Zn2Ag2Mg3P4 [P-3m1, no. 164] by r2SCAN meta-GGA (remark: elastically unstable) → second-order elastic constant C11 84.1 GPa, second-order elastic constant C12 131 GPa, second-order elastic constant C13 38.6 GPa, second-order elastic constant C33 105 GPa, second-order elastic constant C44 6.7 GPa, second-order elastic constant C14 2.3 GPa
CaZrP2 [R-3m] by r2SCAN meta-GGA → second-order elastic constant C11 164 GPa, second-order elastic constant C12 41.6 GPa, second-order elastic constant C13 53.2 GPa, second-order elastic constant C33 149 GPa, second-order elastic constant C44 70.1 GPa, second-order elastic constant C14 20.6 GPa
SrH4P2O6 [P-1, no. 2] by r2SCAN+rVV10 → second-order elastic constant C11 58.0 GPa, second-order elastic constant C12 26.1 GPa, second-order elastic constant C13 26.9 GPa, second-order elastic constant C22 99.3 GPa, second-order elastic constant C23 22.5 GPa, second-order elastic constant C33 40.9 GPa
Ba3Sc2P4O16 [P2_1/c, no. 14] by r2SCAN meta-GGA → second-order elastic constant C46 -0.1 GPa
Ga8Y3 [C2/m, no. 12] by r2SCAN meta-GGA → second-order elastic constant C11 199 GPa, second-order elastic constant C12 43.7 GPa, second-order elastic constant C13 38.4 GPa, second-order elastic constant C22 130 GPa, second-order elastic constant C23 52.0 GPa, second-order elastic constant C33 140 GPa
YGd3O6 [R-3, no. 148] by r2SCAN meta-GGA → second-order elastic constant C15 5.2 GPa
Dy2AuAl6Si4 [R-3m] by r2SCAN meta-GGA → second-order elastic constant C11 165 GPa, second-order elastic constant C12 62.0 GPa, second-order elastic constant C13 53.5 GPa, second-order elastic constant C33 156 GPa, second-order elastic constant C44 56.2 GPa, second-order elastic constant C14 13.8 GPa
BaZn3B2O6F2 [P-3, no. 147] by r2SCAN meta-GGA → second-order elastic constant C15 -8.5 GPa
RuZr2 [Cmcm, no. 63] by r2SCAN meta-GGA → second-order elastic constant C44 77.5 GPa, second-order elastic constant C55 43.0 GPa, second-order elastic constant C66 67.9 GPa
ZnAg2Ba8 [C2/m, no. 12] by r2SCAN meta-GGA → second-order elastic constant C11 19.4 GPa, second-order elastic constant C12 8.3 GPa, second-order elastic constant C13 7.1 GPa, second-order elastic constant C22 23.5 GPa, second-order elastic constant C23 8.2 GPa, second-order elastic constant C33 22.1 GPa
Pd4Rh2La2B [P4/mmm, no. 123] by r2SCAN meta-GGA → second-order elastic constant C11 226 GPa, second-order elastic constant C12 101 GPa, second-order elastic constant C13 104 GPa, second-order elastic constant C33 196 GPa, second-order elastic constant C44 46.6 GPa, second-order elastic constant C66 55.4 GPa
Sm3BO3S3 [P-1, no. 2] by r2SCAN meta-GGA → second-order elastic constant C45 4.0 GPa, second-order elastic constant C46 1.5 GPa, second-order elastic constant C56 -3.1 GPa